Relaxed structures from a DFT study of Mg on Al's site at the As core of the 90° Shockley partial in AlAs (F-43m)

They can include metastable forms and reference structures, such as a clean host or a free molecule. Learned potentials proposed many of the starting structures, and made any amorphous part.

The defect in the dipole's cell (Al287As288Mg, charge -3), relaxed in r2SCAN:
576
Lattice="19.6482 -19.728 0.0167 22.0094 19.728 -0.0284 0 0 16.0645" pbc="T T T"
As 17.974 -10.271 0.006
As 24.872 -10.284 0.004
Al 20.295 -9.456 0.007
As 27.169 -7.074 0.01
As 20.326 -6.995 0.011
Al 29.483 -6.342 0.026
Al 22.645 -6.171 0.012
Al 8.607 -6.127 0.008
As 8.515 -3.67 0.013
As 22.756 -3.712 0.018
As 36.217 -3.729 0.017
Al 3.806 -2.868 0.002
Al 18.21 -2.87 0.006
Al 25.077 -2.884 0.027
As 18.585 -0.428 -0.001
As 25.392 -0.435 0.033
As 38.198 -0.414 0.002
Al 1.103 0.409 0.006
Al 7.932 0.399 0.037
Al 20.91 0.418 -0.005
As 28.245 2.789 0.024
As 21.207 2.872 0.003
As 35.476 2.865 -0.002
Al 30.677 3.566 0.041
Al 23.548 3.697 0.01
Al 16.695 3.759 0.001
As 30.656 6.082 -0.012
As 16.758 6.201 0.001
As 23.647 6.162 0
Al 19.055 7.009 -0.003
Al 25.985 6.971 0.004
Al 32.987 6.961 -0.016
As 26.004 9.441 -0.009
As 19.063 9.461 -0.008
Al 14.446 10.251 0.013
Al 21.366 10.285 -0.013
Al 28.332 10.269 -0.006
As 14.402 12.696 0.037
As 28.297 12.739 -0.018
Al 16.681 13.552 -0.007
Al 18.835 16.858 -0.018
As 29.461 -3.944 0.068
As 3.443 -0.421 0.067
Al 27.742 0.332 0.13
Al 35.835 0.394 0.096
Al 13.98 0.614 0.255
Al 11.656 0.604 1.364
Al 12.188 -6.061 1.949
As 12.256 -3.576 1.859
As 34.48 -0.438 1.946
As 10.974 2.93 1.923
As 16.982 -16.843 2.005
Al 19.284 -16.022 2.014
As 19.173 -13.561 2.013
As 26.067 -13.535 1.992
Al 14.488 -12.742 2.011
Al 21.48 -12.747 2.014
As 14.481 -10.26 2.008
As 21.439 -10.289 2.014
As 28.338 -10.289 2
Al 23.744 -9.467 2.017
Al 30.66 -9.53 2.013
Al 9.827 -9.404 2.019
Al 16.813 -9.442 2.015
As 30.638 -7.109 2.024
As 16.85 -6.973 2.023
As 23.759 -7.017 2.02
As 9.838 -6.907 2.014
Al 19.186 -6.161 2.022
Al 26.069 -6.22 2.019
Al 32.876 -6.153 2.032
As 26.128 -3.776 2.03
As 5.028 -3.673 2.018
As 19.312 -3.7 2.033
Al 28.42 -2.958 2.042
Al 21.651 -2.866 2.029
Al 14.7 -2.817 1.99
Al 35.049 -2.814 1.995
As 21.96 -0.414 2.038
Al 17.551 0.406 2.04
Al 24.297 0.424 2.032
Al 39.35 0.426 1.972
As 31.869 2.784 2.03
As 4.228 2.864 1.998
As 17.776 2.867 2.01
As 24.697 2.871 2.021
Al 34.207 3.635 1.991
Al 6.49 3.747 1.964
Al 20.082 3.702 2.016
Al 27.089 3.656 2.024
Al 13.241 3.794 1.973
As 27.151 6.137 2.011
As 34.173 6.131 1.988
As 13.3 6.228 2.002
As 20.184 6.163 2.006
Al 29.508 6.931 2.012
Al 8.717 7.004 1.96
Al 15.606 6.996 2.006
Al 22.498 6.994 2.007
As 15.609 9.439 2.005
As 29.518 9.432 1.999
As 22.523 9.458 1.997
Al 17.903 10.27 1.997
Al 24.842 10.282 1.997
As 17.854 12.72 1.986
As 24.807 12.749 1.988
Al 20.144 13.556 1.984
Al 27.128 13.59 1.991
As 20.029 16.009 1.968
Al 22.315 16.844 1.973
As 22.018 19.3 1.982
As 32.771 -3.679 2.058
Al 7.353 -2.794 2.055
As 28.794 -0.568 2.081
As 15.274 -0.423 2.067
Mg 31.364 0.218 2.122
Al 4.646 0.418 2.052
As 7.027 -0.346 2.178
As 11.802 -0.39 3.681
Al 35.835 0.397 3.783
Al 11.2 -2.76 3.929
As 38.209 -0.409 3.945
As 20.445 -16.855 4.021
Al 22.742 -16.032 4.027
As 15.689 -13.555 4.013
As 22.63 -13.575 4.022
Al 24.927 -12.751 4.016
Al 18.007 -12.739 4.02
As 10.988 -10.269 4.024
As 17.979 -10.274 4.02
As 24.881 -10.302 4.02
Al 20.298 -9.458 4.023
Al 27.186 -9.506 4.012
Al 13.313 -9.4 4.009
As 27.173 -7.074 4.024
As 20.332 -6.997 4.026
As 13.332 -6.908 3.992
Al 29.489 -6.345 4.026
Al 22.648 -6.168 4.028
Al 15.691 -6.123 4.03
Al 8.68 -6.009 4.026
As 29.459 -3.943 4.017
As 15.793 -3.656 4.044
As 22.762 -3.711 4.035
As 36.243 -3.734 3.959
As 8.711 -3.491 4.035
Al 3.788 -2.878 4.018
Al 18.176 -2.854 4.04
Al 25.081 -2.885 4.033
As 3.455 -0.425 4.017
As 25.369 -0.433 4.045
Al 27.706 0.35 3.981
Al 1.134 0.417 4
Al 14.1 0.39 4.045
As 28.246 2.796 4.034
As 14.331 2.862 3.968
As 21.212 2.876 4.029
As 35.483 2.864 3.971
As 7.568 3.008 3.999
Al 30.691 3.555 4.024
Al 16.632 3.684 4.009
Al 23.549 3.707 4.024
Al 37.794 3.704 3.978
Al 9.869 3.78 3.953
As 16.728 6.143 4.008
As 30.662 6.074 4.035
As 9.863 6.223 3.962
As 23.655 6.174 4.016
Al 12.163 7.012 4.008
Al 19.032 6.975 4.012
Al 25.992 6.991 4.01
Al 32.991 6.961 3.995
As 12.154 9.443 4.017
As 19.052 9.432 4.001
As 26.025 9.469 4.004
Al 14.452 10.257 3.998
Al 21.356 10.268 4.004
Al 28.358 10.313 3.997
As 14.414 12.7 3.983
As 21.31 12.727 3.991
As 28.357 12.805 3.993
Al 16.696 13.547 3.984
Al 23.615 13.553 3.994
As 23.495 16.011 3.984
Al 18.857 16.862 3.96
As 18.554 -0.411 4.104
Al 20.889 0.423 4.072
Al 31.662 -3.002 4.185
Al 8.048 0.608 4.273
As 31.155 -0.628 4.733
Al 10.369 0.599 5.385
As 34.917 -0.458 5.837
As 28.912 -0.632 5.866
As 10.985 2.932 5.94
As 16.97 -16.848 6.019
Al 19.28 -16.028 6.03
As 19.171 -13.564 6.03
As 26.065 -13.531 6.04
Al 14.513 -12.725 6.019
Al 21.481 -12.747 6.032
As 21.444 -10.286 6.032
As 28.339 -10.285 6.021
As 14.491 -10.249 6.013
Al 23.75 -9.46 6.026
Al 30.65 -9.505 6.041
Al 9.828 -9.402 6.028
Al 16.823 -9.44 6.027
As 30.644 -7.076 6.047
As 16.863 -6.977 6.025
As 23.77 -7.008 6.034
As 9.836 -6.906 6.032
Al 32.95 -6.298 6.043
Al 19.198 -6.161 6.035
Al 26.083 -6.214 6.033
Al 12.185 -6.06 6.021
As 26.152 -3.767 6.039
As 5.003 -3.705 6.019
As 19.33 -3.703 6.038
As 12.245 -3.571 6.026
Al 28.471 -3.042 6.02
Al 21.67 -2.866 6.047
Al 35.133 -2.921 5.975
Al 7.315 -2.812 6.027
Al 39.342 0.423 5.952
As 4.218 2.871 6.027
As 17.752 2.866 6.029
As 24.696 2.881 6.035
Al 6.49 3.749 6.032
Al 13.273 3.724 5.985
Al 20.072 3.694 6.034
Al 27.07 3.678 6.007
Al 34.298 3.684 5.999
As 13.295 6.175 6.003
As 20.177 6.159 6.025
As 27.145 6.154 6.021
As 34.204 6.162 6.001
Al 8.719 7.002 5.982
Al 15.596 6.981 6.008
Al 22.495 6.984 6.024
Al 29.49 6.973 6.009
As 15.604 9.427 5.999
As 22.518 9.448 6.015
As 29.511 9.461 6.009
Al 17.901 10.256 6.003
Al 24.838 10.268 6.013
As 17.859 12.705 5.981
As 24.796 12.733 6.004
Al 20.146 13.557 5.994
Al 27.115 13.567 5.997
As 20.029 16.015 5.972
Al 22.317 16.852 5.989
As 22.04 19.314 5.987
As 32.923 -3.878 6.06
Al 14.66 -2.794 6.072
As 6.751 -0.412 6.105
As 22.022 -0.419 6.064
Al 4.477 0.409 6.067
Al 17.382 0.419 6.102
Al 24.344 0.431 6.058
As 31.976 2.815 6.075
As 14.995 -0.348 6.198
Al 32.661 0.408 6.284
As 10.221 -0.406 7.686
Al 35.972 0.379 7.85
Al 10.831 -2.786 7.939
As 20.436 -16.856 8.044
Al 22.731 -16.028 8.047
As 15.683 -13.558 8.033
As 22.635 -13.564 8.041
Al 18.005 -12.738 8.039
Al 24.923 -12.703 8.034
As 10.99 -10.263 8.04
As 17.979 -10.27 8.039
As 24.898 -10.254 8.036
Al 20.301 -9.45 8.041
Al 27.21 -9.454 8.028
Al 13.324 -9.427 8.026
As 13.365 -6.951 8.007
As 20.341 -6.987 8.045
As 27.231 -7.004 8.04
Al 22.663 -6.158 8.046
Al 8.604 -6.126 8.042
Al 15.715 -6.146 8.036
As 29.616 -3.762 8.049
As 36.274 -3.79 7.978
As 8.512 -3.669 8.048
As 15.852 -3.688 8.037
Al 3.804 -2.869 8.039
Al 25.13 -2.867 8.047
As 25.567 -0.422 7.998
As 38.29 -0.432 7.977
Al 27.96 0.398 7.979
As 28.267 2.849 8.004
As 35.486 2.827 8.004
As 7.63 2.874 8.014
As 21.214 2.876 8.047
As 14.41 3.012 8.019
Al 30.669 3.641 8.024
Al 23.556 3.697 8.049
Al 37.797 3.698 8.008
Al 9.886 3.762 7.954
Al 16.693 3.765 8.033
As 30.658 6.129 8.015
As 9.856 6.204 7.986
As 16.755 6.208 8.025
As 23.648 6.162 8.039
Al 12.162 6.982 8.011
Al 19.052 7.014 8.03
Al 25.986 6.965 8.037
Al 32.999 6.968 8.01
As 12.153 9.417 8.022
As 26.003 9.438 8.027
As 19.058 9.466 8.022
Al 14.464 10.197 8.021
Al 21.363 10.286 8.021
Al 28.328 10.274 8.021
As 14.443 12.623 8.025
As 21.311 12.744 8.011
As 28.294 12.742 8.014
Al 16.715 13.496 7.995
Al 23.62 13.564 8.012
As 23.502 16.022 8.005
Al 18.877 16.832 7.988
Al 29.548 -6.216 8.051
As 22.797 -3.696 8.052
Al 31.947 -3.024 8.116
Al 18.214 -2.864 8.052
As 3.445 -0.421 8.112
As 18.603 -0.423 8.055
Al 1.108 0.413 8.06
Al 7.929 0.399 8.075
Al 20.937 0.42 8.07
Al 13.977 0.615 8.291
As 32.546 -0.628 8.482
Al 11.653 0.603 9.396
As 34.794 -0.613 9.735
As 12.256 -3.574 9.892
As 16.974 -16.85 10.042
As 19.173 -13.561 10.046
As 26.066 -13.53 10.025
Al 14.478 -12.767 10.042
Al 21.483 -12.739 10.047
As 14.477 -10.278 10.04
As 21.454 -10.278 10.046
As 28.333 -10.282 10.032
Al 30.645 -9.518 10.043
Al 16.811 -9.449 10.048
Al 23.762 -9.445 10.048
As 23.797 -6.988 10.05
As 9.838 -6.905 10.047
Al 26.111 -6.171 10.048
Al 12.188 -6.06 9.982
Al 35.13 -3.042 10.002
Al 14.7 -2.814 10.024
As 28.894 -0.466 10.039
Al 39.3 0.418 10.026
As 4.228 2.866 10.034
As 10.973 2.928 9.955
As 17.775 2.878 10.044
Al 34.198 3.57 10.008
Al 6.49 3.751 9.998
Al 13.239 3.792 10.005
As 27.161 6.124 10.043
As 34.157 6.082 10.011
As 13.301 6.224 10.035
As 20.18 6.174 10.042
Al 8.714 7.008 9.992
Al 15.609 6.987 10.039
Al 22.497 6.997 10.043
Al 29.502 6.96 10.041
As 15.612 9.424 10.04
As 22.518 9.461 10.034
As 29.515 9.451 10.028
Al 17.901 10.268 10.035
Al 24.84 10.28 10.033
As 17.851 12.719 10.03
As 24.802 12.748 10.026
Al 20.141 13.555 10.022
Al 27.123 13.588 10.026
As 20.019 16.009 10.013
Al 22.306 16.847 10.013
As 21.983 19.302 10.025
Al 19.281 -16.023 10.051
Al 9.83 -9.401 10.052
As 30.631 -7.09 10.054
As 16.857 -6.976 10.055
Al 32.945 -6.359 10.063
Al 19.197 -6.157 10.054
As 32.909 -3.964 10.116
As 5.022 -3.674 10.056
As 19.342 -3.693 10.065
As 26.225 -3.713 10.051
Al 21.691 -2.855 10.062
Al 28.551 -2.921 10.065
Al 7.348 -2.795 10.09
As 15.274 -0.42 10.102
As 22.097 -0.41 10.072
Al 4.64 0.418 10.096
Al 17.548 0.416 10.077
Al 24.496 0.402 10.072
As 31.771 2.819 10.059
As 24.73 2.864 10.053
Al 27.111 3.639 10.058
Al 20.083 3.712 10.053
As 7.022 -0.346 10.216
Al 31.186 0.408 10.169
As 11.798 -0.39 11.711
As 32.226 -0.656 11.944
Al 35.633 0.339 11.946
As 15.669 -13.584 12.047
Al 24.93 -12.739 12.049
Al 27.197 -9.475 12.045
Al 13.316 -9.401 12.039
As 13.336 -6.907 12.022
Al 11.198 -2.76 11.961
As 38.084 -0.419 11.972
Al 1.1 0.413 12.047
As 35.429 2.818 12.008
As 14.33 2.864 12
As 7.568 3.007 12.03
Al 16.629 3.692 12.044
Al 37.763 3.667 12.011
Al 9.868 3.778 11.984
As 9.86 6.221 11.991
As 23.66 6.168 12.045
Al 12.159 7.009 12.036
Al 19.027 6.984 12.049
Al 25.999 6.978 12.048
Al 33.004 6.959 12.029
As 12.151 9.438 12.039
As 19.044 9.443 12.046
As 26.027 9.459 12.036
Al 21.35 10.274 12.042
Al 28.356 10.313 12.034
As 21.299 12.734 12.035
As 28.356 12.804 12.027
Al 16.695 13.53 12.044
Al 23.608 13.556 12.031
As 23.483 16.014 12.025
Al 18.843 16.863 12.012
As 20.442 -16.856 12.057
Al 22.74 -16.028 12.06
As 22.633 -13.569 12.054
Al 17.992 -12.753 12.051
As 10.995 -10.27 12.052
As 17.977 -10.284 12.051
As 24.892 -10.285 12.052
Al 20.298 -9.458 12.052
As 20.346 -6.994 12.054
As 27.203 -7.032 12.056
Al 29.515 -6.255 12.06
Al 22.667 -6.157 12.056
Al 15.695 -6.121 12.059
Al 8.68 -6.01 12.058
As 29.547 -3.823 12.083
As 15.801 -3.654 12.072
As 22.814 -3.696 12.06
As 36.239 -3.747 12.068
As 8.71 -3.493 12.067
Al 31.831 -2.99 12.09
Al 3.778 -2.878 12.054
Al 25.149 -2.865 12.07
Al 18.186 -2.849 12.062
As 3.431 -0.425 12.055
As 18.583 -0.407 12.119
As 25.613 -0.426 12.123
Al 14.094 0.392 12.075
Al 20.932 0.42 12.074
As 28.279 2.834 12.105
As 21.224 2.877 12.054
Al 30.673 3.641 12.099
Al 23.566 3.7 12.056
As 30.661 6.128 12.062
As 16.724 6.151 12.051
Al 14.464 10.206 12.055
As 14.437 12.629 12.067
Al 28.036 0.372 12.17
Al 8.05 0.608 12.306
Al 10.37 0.601 13.418
As 14.49 -10.254 14.043
As 28.334 -10.29 14.049
Al 12.185 -6.061 14.05
As 5.004 -3.706 14.049
Al 32.509 0.393 13.993
Al 39.235 0.405 14.008
As 10.986 2.933 13.971
Al 13.273 3.727 14.016
Al 34.268 3.671 14.048
As 13.295 6.177 14.033
As 34.198 6.153 14.039
Al 8.717 6.998 14.01
As 22.519 9.447 14.044
As 29.512 9.459 14.046
Al 24.839 10.267 14.043
As 24.797 12.731 14.033
Al 20.132 13.569 14.04
Al 27.115 13.565 14.031
As 20.005 16.028 14.031
Al 22.297 16.858 14.03
As 21.969 19.315 14.022
As 16.948 -16.857 14.052
Al 19.263 -16.037 14.059
As 19.162 -13.572 14.061
As 26.063 -13.534 14.07
Al 21.473 -12.752 14.062
Al 14.507 -12.731 14.055
As 21.438 -10.291 14.062
Al 23.745 -9.464 14.057
Al 30.645 -9.509 14.06
Al 9.829 -9.405 14.059
Al 16.821 -9.443 14.056
As 30.629 -7.083 14.068
As 16.864 -6.979 14.053
As 23.766 -7.011 14.066
As 9.838 -6.909 14.061
Al 32.93 -6.291 14.082
Al 19.199 -6.162 14.059
Al 26.079 -6.214 14.068
As 32.879 -3.879 14.094
As 26.152 -3.766 14.088
As 19.336 -3.704 14.057
As 12.246 -3.572 14.054
Al 28.474 -3.044 14.127
Al 21.679 -2.867 14.061
Al 35.075 -2.893 14.075
Al 7.316 -2.813 14.057
Al 14.661 -2.793 14.098
As 6.751 -0.414 14.134
As 22.046 -0.422 14.065
As 34.848 -0.434 14.115
Al 4.477 0.407 14.093
Al 17.383 0.419 14.111
Al 24.381 0.42 14.065
As 31.943 2.827 14.071
As 4.219 2.869 14.056
As 17.753 2.866 14.055
As 24.704 2.874 14.069
Al 6.49 3.747 14.062
Al 20.073 3.693 14.055
Al 27.08 3.664 14.101
As 27.15 6.143 14.062
As 20.178 6.158 14.053
Al 15.595 6.983 14.059
Al 22.496 6.983 14.052
Al 29.493 6.971 14.066
As 15.601 9.429 14.073
Al 17.895 10.269 14.054
As 17.844 12.722 14.055
As 14.995 -0.348 14.222
As 28.96 -0.642 14.322
As 31.142 -0.618 15.647
As 10.225 -0.406 15.717
As 13.362 -6.952 16.036
Al 31.668 -2.996 16.004
Al 10.834 -2.787 15.968
As 7.632 2.874 16.043
Al 37.786 3.705 16.043
Al 9.888 3.764 15.985
As 9.857 6.206 16.015
Al 12.164 6.987 16.041
As 12.152 9.423 16.046
As 21.315 12.743 16.041
Al 23.623 13.564 16.041
As 23.506 16.022 16.029
As 20.429 -16.861 16.068
Al 22.724 -16.037 16.074
As 15.684 -13.551 16.068
As 22.623 -13.577 16.071
Al 18.003 -12.737 16.071
Al 24.911 -12.725 16.065
As 10.986 -10.267 16.07
Al 27.182 -9.504 16.06
Al 13.32 -9.429 16.056
Al 15.713 -6.148 16.064
As 15.847 -3.691 16.062
As 14.411 3.012 16.051
